Within DFT (PBEsol), the AuCu3-type Sn3Yb (111) surface (film thickness 8.0 Å) is found to have a density of states within about 0.2 eV of the Fermi level of 0.548 states/eV per atom.
When MnPd3 (tetragonal, I4/mmm) is measured, the ordered moment is 4.1 μB (for Mn, 77 K). Within hybrid DFT (HSE06), L12 MnPd3 (Pm-3m) is found to have a density of states within about 0.2 eV of the Fermi level of 0.503 states/eV per atom, a spin polarisation near the Fermi level of -58.55 % and a largest spin moment on one atom of 4.395 μB.
Within rev-vdW-DF2, the SnRu2Mg2 (100) surface (P4/mbm) (film thickness 6.6 Å) is found to have a density of states within about 0.2 eV of the Fermi level of 1.000 states/eV per atom.
the InAuMg (110) surface (F-43m) (film thickness 11.4 Å) was studied in DFT-LDA (remark: doubtful), where its density of states within about 0.2 eV of the Fermi level equals 0.448 states/eV per atom.
The (11-20) surface of Sc2SeS (R3m) (5.5 Å film) was studied in WC, where its density of states within about 0.2 eV of the Fermi level equals 0.681 states/eV per atom.
Within HISS+SOC, CuPd2Hf (I4/mmm) is found to have a density of states within about 0.2 eV of the Fermi level of 0.304 states/eV per atom and a mean Fermi velocity of 6.645 10⁵ m/s.
the AlRu3Nb2 (101) surface (P4/mmm) (film thickness 11.7 Å) was studied in DFT (r2SCAN), where its density of states within about 0.2 eV of the Fermi level equals 0.532 states/eV per atom.
The (11-20) surface of FeCo7 (P-6m2) (6.1 Å film) was studied in DFT (r2SCAN) (remark: doubtful: the cells may differ in a second way, such as a distortion that only some of them made, so their differences needn't come from the stated change), where its density of states within about 0.2 eV of the Fermi level equals 0.724 states/eV per atom.
the Al2Pt5Y (100) surface (I4/mmm) (film thickness 8.1 Å) was studied in optB88-vdW, where its density of states within about 0.2 eV of the Fermi level equals 0.425 states/eV per atom.
Within DFT (r2SCAN), the Al5Ni3Pt2 (110) surface (P4/mmm) (film thickness 4.2 Å) is found to have a density of states within about 0.2 eV of the Fermi level of 0.583 states/eV per atom.
the Sn3Te (110) surface (P4/mmm) (film thickness 6.1 Å) was studied in DFT (r2SCAN) (remark: doubtful), where its density of states within about 0.2 eV of the Fermi level equals 0.528 states/eV per atom.
The (100) surface of Sc2Ni6Si (C2/m) (8.3 Å film) was studied in DFT (PBEsol), where its density of states within about 0.2 eV of the Fermi level equals 0.675 states/eV per atom.
TaCu2Al (P4/mmm) was studied in hybrid DFT (HSE06), where its density of states within about 0.2 eV of the Fermi level equals 0.364 states/eV per atom and its mean Fermi velocity equals 7.709 10⁵ m/s.
the Ni4Rh (100) surface (I4/m) (film thickness 8.4 Å) was studied in hybrid DFT (HSE06) (remark: doubtful: the cells may be in different spin or electronic states, so their differences needn't come from the stated change), where its density of states within about 0.2 eV of the Fermi level equals 0.267 states/eV per atom, its spin polarisation near the Fermi level equals -21.25 % and its largest spin moment on one atom equals 1.139 μB.
Within DFT (PBEsol), ZnIr3V2 (P4/mmm) is found to have a density of states within about 0.2 eV of the Fermi level of 0.877 states/eV per atom, a shear modulus (Hill average) of 118.6 GPa, a Young's modulus (Hill average) of 309.4 GPa, an elastic constant C11 of 456.6 GPa, an elastic constant C12 of 135.1 GPa and an elastic constant C13 of 212.5 GPa.
CuAg4 (I4/m) was studied in hybrid DFT (HSE06), where its density of states within about 0.2 eV of the Fermi level equals 0.229 states/eV per atom.